Simulation summary

Task: estimate the PBEsol with a finer k-mesh on r²SCAN+rVV10 geometries result for (001)-oriented polar orthorhombic Hf<sub>0.5</sub>Zr<sub>0.5</sub>O<sub>2</sub> (space group Pca2_1) between short-circuited nitrogen-terminated TiN(111) electrodes (8 cation planes thick, ordered alloy, rock-salt TiN strained to fit the film, abrupt single-domain model, polarization counted from cubic fluorite, with 1 O added for each outermost cation at its top interface, polarized toward the top interface) (remark: the same calculation in HSE06 missed its lab check; an electrode reconstructed).
Answer: electron barrier (interface that the polarization points away from) 1.85 eV, electron barrier (interface that the polarization points toward) 2.00 eV, hole barrier (interface that the polarization points away from) 2.19 eV and hole barrier (interface that the polarization points toward) 2.04 eV